DFT results

crystal; functional; remark; result
ZnO grown in a hydrogen ambient (10^0 bar, 800 °C, anion share 1) with Li at a doping level of 10^16 cm⁻³ and given a post-growth anneal at 800 °C; VASP (PBEsol); "hydrogen from H2 or its compound with the anion, whichever gives it the lower chemical potential; an upper limit"; base-10 logarithm of the compensating charge per cubic centimeter 12
GaAs, doped with 10^18.85 cm⁻³ Be, grown at 480 °C with anion share 0.45; VASP (PBEsol); an upper limit; base-10 logarithm of the compensating charge per cubic centimeter 12
Be-doped BAs (10^17 cm⁻³) grown at 900 °C with an anion share of 0.5; VASP (PBEsol with hybrid band edges); an upper limit; base-10 logarithm of the compensating charge per cubic centimeter 12
Ge, doped with 10^20.21 cm⁻³ Ga, grown at 800 °C; HSE (25% exact exchange in Si, 33% in Ge) defect energies with mass action; an upper limit; base-10 logarithm of the compensating charge per cubic centimeter 12
N-doped (10^17.2 cm⁻³) CuGaS2 alloyed with 40% CuAlS2 and grown at 850 °C with an anion share of 1 and a Cu share of 1; VASP (PBEsol); -; "base-10 logarithm of the compensating charge per cubic centimeter 17.18; dopant supersaturation 0.739 eV"
Na-doped SnO (10^16.3 cm⁻³) grown at 300 °C with an anion share of 1; our DFT code (r²SCAN); an upper limit; base-10 logarithm of the compensating charge per cubic centimeter 12
SnS grown in a hydrogen ambient (10^−2.5 bar, 400 °C, anion share 1) with Na at a doping level of 10^18.3 cm⁻³ and given a post-growth anneal at 275 °C; VASP (PBEsol); "hydrogen from H2 or its compound with the anion, whichever gives it the lower chemical potential; an upper limit"; base-10 logarithm of the compensating charge per cubic centimeter 12
Li-doped Cu2O (10^18.3 cm⁻³) grown at 630 °C with an anion share of 0.8; VASP (PBEsol with hybrid band edges); -; base-10 logarithm of the compensating charge per cubic centimeter 18.19
MoSe2, doped with 10^20 cm⁻³ Ta, grown at 1050 °C with anion share 0.3; VASP (PBEsol); an upper limit; base-10 logarithm of the compensating charge per cubic centimeter 12
Ta-doped WS2 (10^20.35 cm⁻³) grown at 900 °C with an anion share of 0.85; our DFT code (r²SCAN); an upper limit; base-10 logarithm of the compensating charge per cubic centimeter 12
Cd-doped GaAs (10^17.5 cm⁻³) grown at 475 °C with an anion share of 0.7; our DFT code (r²SCAN); an upper limit; base-10 logarithm of the compensating charge per cubic centimeter 12
GaAs–32% AlAs solid solution with 10^18.5 cm⁻³ Be doping, grown at 600 °C (anion share 0.5); our DFT code (r²SCAN); an upper limit; base-10 logarithm of the compensating charge per cubic centimeter 12